Simulation summary

ordered Ag₂S₀.₅Se₀.₅ in Amm2, As-on-S substitution, on 1 of 4 sublattice sites
functional: PET-OMat-S (machine-learned potential)
energy of substitution: 1.16 eV

GeSi11 in P3m1, Sb substituting for Ge, 1 in 4
functional: MACE-MPA-0 (machine-learned potential)
energy of substitution: 0.59 eV

ordered CdSe₀.₇₅S₀.₂₅ in P-43m, Br-on-S substitution, on 1 of 4 sublattice sites
functional: PBEsol
remark: doubtful: it includes the strain energy of another functional's geometry
energy of substitution: 0.41 eV

BaMgF2Cl2 in Cm, Se substituting for Cl (site 2 of 4), 1 in 8
functional: SevenNet-0 (machine-learned potential)
energy of substitution: 2.58 eV

AlInN2 in Cm, As substituting for N (site 4 of 4), 1 in 16
functional: PET-MAD-S 1.6 (machine-learned potential)
energy of substitution: 3.09 eV

TiMoN2 in P-3m1, C substituting for N, 1 in 18
functional: PBEsol
energy of substitution: 2.07 eV

Ag2 Nb4 O11 in R3c, Cl-on-O substitution (site 5 of 5), on 1 of 22 sublattice sites
functional: r2SCAN+rVV10
remark: doubtful: it includes the strain energy of another functional's geometry
energy of substitution: 4.14 eV

ordered Ge₀.₅Si₀.₅O₂ in Cmmm, In-on-Si substitution, on 1 of 4 sublattice sites
functional: PW91
remark: doubtful: it includes the strain energy of another functional's geometry
energy of substitution: 5.81 eV

Be5O4S in R3m, Se substituting for S, 1 in 4
functional: PBE+D3(BJ)
remark: doubtful: it includes the strain energy of another functional's geometry
energy of substitution: 2.11 eV

costibite CoSbS in Pmn2₁, Fe-on-Co substitution, on 1 of 8 sublattice sites
functional: r2SCAN
remark: doubtful: it includes the strain energy of another functional's geometry
energy of substitution: 0.66 eV

Cs1 O6 Os2 in I4₁/amd, N-on-O substitution, on 1 of 24 sublattice sites
functional: SevenNet-l3i5 (machine-learned potential)
energy of substitution: 2.41 eV

Pd2 Si1 in I4/mmm, Au-on-Pd substitution, +1.5% (001) epitaxial strain, dopant fraction 1/16
functional: PW91
remark: doubtful: it includes the strain energy of another functional's geometry
energy of substitution: 1.18 eV

Al1 Ga2 In3 P6 in P1, Cd-on-In substitution (site 1 of 2), on 1 of 9 sublattice sites
functional: PBEsol
energy of substitution: 1.01 eV

S3 Sb2 in R-3m, Cl-on-S substitution (3-fold site), on 1 of 21 sublattice sites
functional: LDA
energy of substitution: -0.21 eV

Si4GeC3 in P-43m, As substituting for Ge, 1 in 4
functional: r2SCAN
energy of substitution: -1.43 eV

rock-salt CsCl in Fm-3m, Te substituting for Cl, 1 in 16
functional: SevenNet-0+D3(BJ) (machine-learned potential)
energy of substitution: 3.33 eV

rock-salt NbC in Fm-3m, Ta substituting for Nb, 1 in 16
functional: PET-OMat-S (machine-learned potential)
energy of substitution: -0.29 eV

N8 Si3 Zr3 in R3, S-on-N substitution (next to 3 Si), on 1 of 16 sublattice sites
functional: PBE
remark: doubtful: it includes the strain energy of another functional's geometry
energy of substitution: 1.28 eV

Al2 B1 C1 Ti4 in P-3m1, O-on-C substitution, on 1 of 4 sublattice sites
functional: PBEsol
energy of substitution: -3.80 eV

Hf3Zr2Se10 in P-3m1, P substituting for Se (site 1 of 5), 1 in 30
functional: PET-OMat-S+D3(BJ) (machine-learned potential)
energy of substitution: 1.89 eV

O1 Zr3 in P6₃22, N-on-O substitution, on 1 of 6 sublattice sites
functional: MACE-MPA-0 (machine-learned potential)
energy of substitution: 2.24 eV

Ga2 In1 N6 Sc3 in Cm, O-on-N substitution (next to 1 Ga and 5 Sc), on 1 of 12 sublattice sites
functional: r2SCAN+rVV10
energy of substitution: -2.17 eV

ordered Ta₀.₅Nb₀.₅N in P-6m2, Zr-on-Nb substitution, on 1 of 9 sublattice sites
functional: PBE
energy of substitution: -0.23 eV

Al3 Cs1 in F222, Pb-on-Al substitution (4-fold site), on 1 of 18 sublattice sites
functional: r2SCAN
energy of substitution: -0.03 eV